{"compound": "the gas-phase reaction Al(NMe2)3 → AlH(NMe2)2 + MeN=CH2", "method": "transition-state theory on CCSD(T)//PBE0-D3(BJ)", "remark": "not checked against measurements", "log10 k∞ (s⁻¹) at 200 °C": -6.8, "log10 k∞ (s⁻¹) at 300 °C": -3.2, "log10 k∞ (s⁻¹) at 400 °C": -0.7}
{"compound": "the gas-phase reaction BMe2(nBu) → BHMe2 + C4H8", "system": "C4H8: 1-butene", "method": "transition-state theory on PBE0-D3(BJ)", "remark": "not checked against measurements; the saddle lies below the separated products", "log10 k∞ (s⁻¹) at 200 °C": -3.1, "log10 k∞ (s⁻¹) at 300 °C": -0.3, "log10 k∞ (s⁻¹) at 400 °C": 1.6}
{"compound": "gas-phase reaction Si(OMe)3(OiPr) → SiH(OMe)3 + Me2CO", "method": "transition-state theory on CCSD(T)//PBE0-D3(BJ)", "remark": "not checked against measurements", "log10 k∞ (s⁻¹) at 200 °C": -20.7, "log10 k∞ (s⁻¹) at 300 °C": -14.8, "log10 k∞ (s⁻¹) at 400 °C": -10.6}
{"compound": "the gas-phase reaction NiHI → Ni + HI", "method": "transition-state theory on r2SCAN-D4//PBE0-D3(BJ)", "remark": "not checked against measurements; the saddle lies below the separated products; spin-orbit coupling is treated only roughly; a ground state's spin is unsure; the program warned about an electronic state", "log10 k∞ (s⁻¹) at 200 °C": -10.4, "log10 k∞ (s⁻¹) at 300 °C": -6.0, "log10 k∞ (s⁻¹) at 400 °C": -3.0}